First-principles data

## amorphous Ga-Zn oxide (Ga:Zn = 5:1), Ga atom (neighbours O at 1.85, 1.88 and 1.93 Å; H at 1.64 Å; nearest metal Ga at 3.06 Å; 1.64 Å from the defect) at an O vacancy holding one H (charge +1; as H on metal; the missing O was bonded to 2 Ga and 1 Zn; nearest metals Ga at 1.9 Å, Ga at 2.0 Å, Ga at 3.2 Å, Ga at 3.3 Å and Zn at 3.5 Å)
LAK on r²SCAN geometries results
remark: such values missed their lab check; a learned potential made the glass
quadrupole interaction constant C_Q of the ⁷¹Ga nucleus: 18.2 MHz
η_Q: 0.35

## amorphous InGaZnO4, Ga atom (bonded to 4 O; 3.63 Å from the defect) at interstitial H (charge -1; as H on metal; nearest metals Zn at 1.7 Å, Zn at 1.7 Å, Zn at 2.6 Å, Zn at 2.8 Å and Zn at 3.3 Å)
DFT-r2SCAN results
remark: such values missed their lab check; a learned potential made the glass; usually not the lowest form at this charge; includes a lasting rearrangement of the glass
quadrupole interaction constant C_Q of the ⁷¹Ga nucleus: 12.1 MHz
η_Q: 0.81

## amorphous In-Ga-Zn oxide (In:Ga:Zn = 3:1:1), Ga atom (bonded to 5 O; 3.82 Å from the defect) at an O vacancy holding two H (charge 0; as two H on metals; the missing O was bonded to 3 In; nearest metals In at 2.0 Å, In at 2.2 Å, In at 2.5 Å, Zn at 2.6 Å and In at 3.6 Å)
DFT-r2SCAN results
remark: such values missed their lab check; a learned potential made the glass
quadrupole interaction constant C_Q of the ⁷¹Ga nucleus: 17.3 MHz
η_Q: 0.23

## amorphous In-Ga oxide (In:Ga = 1:5), Ga atom (neighbours O at 1.79, 1.88 and 2.00 Å; H at 1.53 Å; nearest metal Ga at 3.01 Å; 1.53 Å from the defect) at an O vacancy holding one H (charge +1; as H on metal; the missing O was bonded to 3 Ga; nearest metals Ga at 2.0 Å, Ga at 2.2 Å, Ga at 2.7 Å, Ga at 3.0 Å and Ga at 3.3 Å)
DFT-r2SCAN results
remark: such values missed their lab check; a learned potential made the glass; includes a lasting rearrangement of the glass
quadrupole interaction constant C_Q of the ⁷¹Ga nucleus: -36.4 MHz
η_Q: 0.75